Simulation summary

Hf on In's site next to interstitial F in InGaZnO4 [P2/m] (Ga and Zn ordered in rows, charge 0, on the In site with 6 O at 2.17 to 2.23 Å, atom: O with 1 Zn at 2.03 Å, 2 In at 2.05 to 2.21 Å, 1 Hf at 2.12 Å and 1 F at 2.27 Å, 2.1 Å from the defect) was studied in PBEsol ΔSCF on r²SCAN geometries (remark: such values missed their lab check), where its O 1s XPS chemical shift vs. the equivalent site in the defect-free crystal equals -0.27 eV and its O 1s binding energy minus its site-averaged value in the defect-free lattice equals -0.51 eV.